r2SCAN+rVV10 gives Ba₃N₄ (Immm) a volume per atom of 23.5 A^3/atom.

r2SCAN+rVV10 predicts that La₃Ge₃Br₂ (C2/m) has a transport spin polarisation Pt (negative for minority spin) of 0.0 %, a vF (rms) of 3.54 10⁵ m/s, a smallest principal plasma frequency of 0.73 eV, a ρλ of 55.4 10⁻¹⁶ Ω m², a ρ0λ along the optimal transport axis of 25.1 10⁻¹⁶ Ω m² and a resistivity times electron mean free path along the axis where the product is largest of 255.4 10⁻¹⁶ Ω m².

HSE predicts that LiCaN (Pnma) has a volume per atom of 14.1 A^3/atom.

r²SCAN gives Ti₃O (P3̄1m) a D_calc of 4.87 g/cm^3, an energy relative to competing phases of 5 meV atom⁻¹ and an electronic density of states at the Fermi level N(EF) of 0.66 per eV per atom.

r2SCAN, for the best-conducting or the mean polarisation gives Ta2CSe2 (P-3m1) a lowest plasmon excitation energy (polarization-averaged or polarized along the best-conducting direction) of 22.06 eV.

r2SCAN+rVV10 predicts that CdInGaS₄ (R3m) has a calculated Kane energy at the minimum direct band gap of 0.01 eV and a calculated absorption onset relative to the band gap of 0.93 eV.

r2SCAN+rVV10 predicts that HfGeTe4 (Cmc21) has a calculated Kane energy at the minimum direct band gap of 0.04 eV.

GGA-PBEsol gives Ra₂Pt₂Ag (Immm) an ωln of 6.7 meV and a product λ⟨ω²⟩ of EPC constant and mean square phonon frequency of 19 meV².

HSE predicts that BaC₄O₄ (I4/mcm) has a calculated min. direct gap of 4.28 eV, a D_calc of 3.25 g/cm^3 and an energy relative to competing phases of 318 meV atom⁻¹.

r²SCAN predicts that ZrReSi (P6̄2m) has a D_calc of 10.56 g/cm^3, a cohesive energy of 6.80 eV per atom and an electronic density of states at the Fermi level N(EF) of 0.24 per eV per atom.

r2SCAN+rVV10 gives Cs₂TeSeS (Cm) a total magnetic moment per atom of 0.00 μ_B/atom.

r²SCAN predicts that Tl₂Bi₂MgTe₅ (P3m1) has a ΔEf of -0.48 eV per atom.